Calculated properties

According to HSE, Pb3CdSe4 (R-3m) has a calculated direct gap E_g^dir of 0.89 eV and a calculated fundamental gap including spin–orbit effects of 0.46 eV.

According to HSE, hexagonal RbSr(CO3)F (No. 187) has a calculated direct gap E_g^dir of 5.98 eV.

According to HSE, tetragonal CsPrTa2O7 (No. 123) (remark: 4f levels left out) has a calculated direct gap E_g^dir of 4.01 eV.

According to HSE06+D3, trigonal NaC6O3N3H15Br (No. 159) has a calculated direct gap E_g^dir of 5.87 eV, a density of 1.91 g/cm^3 and a decomposition energy (negative if stable) of 130 meV/atom.

At the r²SCAN level, rhombohedral NaCa3IrO6 (No. 167) shows a calculated direct gap E_g^dir of 0.33 eV.

According to PBE0, Ba3CaO4 (Amm2) has a calculated direct gap E_g^dir of 4.47 eV, a density of 5.36 g/cm^3 and a decomposition energy (negative if stable) of 97 meV/atom.

At the HSE level, monoclinic CuCdAlTe3 (No. 8) shows a calculated direct gap E_g^dir of 1.47 eV, a density of 5.40 g/cm^3 and a decomposition energy (negative if stable) of 19 meV/atom.

At the HSE level, CuHg2GaS4 (I-4) shows a calculated direct gap E_g^dir of 0.98 eV.

At the GGA-PBEsol level, columbite-type calcium metaniobate shows a calculated direct gap E_g^dir of 3.87 eV and a calculated fundamental gap including spin–orbit effects of 3.77 eV.

At the HSE level, trigonal K2Ca2Ge2O7 (No. 162) shows a calculated direct gap E_g^dir of 5.68 eV.

According to HSE, BaMg2Ga2N4 (P4/m) has a calculated direct gap E_g^dir of 2.88 eV, a calculated fundamental gap including spin–orbit effects of 2.86 eV, a density of 5.29 g/cm^3 and a decomposition energy (negative if stable) of -22 meV/atom.

According to HSE, tetragonal SrCa4O5 (No. 87) has a calculated direct gap E_g^dir of 5.23 eV and a calculated fundamental gap including spin–orbit effects of 5.16 eV.

At the HSE level, ilmenite NaBiO3 (R-3) shows a calculated direct gap E_g^dir of 2.87 eV, a density of 6.47 g/cm^3 and a decomposition energy (negative if stable) of -7 meV/atom. When it is measured, the density is 6.5 g/cm³ (given as relative density).

At the HSE level, trigonal InGeSe3 (No. 162) shows a calculated direct gap E_g^dir of 1.93 eV, a calculated fundamental gap including spin–orbit effects of 1.76 eV, a density of 4.93 g/cm^3 and a decomposition energy (negative if stable) of -11 meV/atom.

According to HSE, tetragonal rubidium lanthanum tantalate (No. 123) has a calculated direct gap E_g^dir of 4.07 eV, a density of 6.84 g/cm^3 and a decomposition energy (negative if stable) of 16 meV/atom.

According to HSE, monoclinic KLaI4 (No. 10) has a calculated direct gap E_g^dir of 3.59 eV and a calculated fundamental gap including spin–orbit effects of 3.30 eV.